crystal & system & theory & remark & shortest Zr(adsorbate)-Ge(surface) bond length [angstrom] & shortest N(adsorbate)-Si(surface) bond length [angstrom] & largest adsorption-induced change in Zr-N bond length [angstrom] & largest adsorption-induced change in Zr-C bond length [angstrom] & largest adsorption-induced change in C-N bond length [angstrom] \\
\hline
ZrCp(NMe2)3 adsorbed on bare Si0.5Ge0.5(100), with buckled dimers (p(2×2)) & molecular adsorption, coverage 0.82 nm⁻² & r²SCAN+rVV10 & partly dissociated, with a bond stretched by over 18%; one random arrangement of the alloy & 3.09 & 1.87 & 0.430 & 0.067 & 0.040 \\